Computed values

According to r2SCAN+rVV10, ZB gallium arsenide has a magnetic moment of 0.0 μ_B/atom.
At the DFT (r2SCAN) level, LaLu$_{3}$Ir$_{4}$ (space group No. 123) shows a magnetic moment of 0.0 μ_B/atom.
At the r2SCAN+rVV10 level, cesium hydride (space group No. 221) shows a magnetic moment of 0.0 μ_B/atom.
According to DFT (r2SCAN), Ba2ScInO5 (space group Ima2) has a magnetic moment of 0.0 μ_B/atom.